PBEsol run on Sr2ZrHfO6 (I4/m) finished: unit-cell edge length a = 5.726 Å, cell length c = 8.297 Å, volumetric mass density = 6.605 g cm⁻³, mean NN distance = 2.175 Å, minimum distance from O to its nearest neighbors = 2.068 Å, distance from oxygen to the furthest atom in its first coordination sphere = 2.086 Å